{"compound": "clean tungsten (110) surface", "system": "reaction MoCl5 → MoCl4* + Cl* at a full inhibitor layer of trimethoxy(phenyl)silane (bound by SiPh(OMe)3 → SiC9H13O3* + ½ H2; 1.3 per nm²), less one molecule per cell,, 1.48 nm² cell, gas at 10 Pa", "method": "transition-state theory on rev-vdW-DF2//r2SCAN+rVV10", "remark": "not checked against measurements; an unconfirmed saddle; with estimated vibrations", "Arrhenius activation energy referenced to the adsorbed state at 400 °C [eV]": 0.17, "log10 k_fwd (k_fwd in s⁻¹, adsorbed reactant) at 400 °C": 11.9, "log10 of forward reaction events per site per second at 400 °C, disregarding the reverse reaction": 4.1}
{"compound": "CH3C(CH3)OH* dissociation to CH3C(CH2)OH* + H* at the (111) surface of rhodium", "method": "RPBE//rev-vdW-DF2", "energy barrier for the surface reaction from the adsorbed initial state [eV]": 0.64}